Q: What does r2SCAN meta-GGA give for the inner-shell 2p electrons of Sc atoms in Sc6WO12 (R-3) (reference: scandium, in space group 194)?
A: The core-level binding energy referenced to the VBM is 398.44 eV, the chemical shift of the core level is 0.14 eV, the core-level shift excluding final-state screening is -2.41 eV and the final-state relaxation component of ΔBE is 2.55 eV.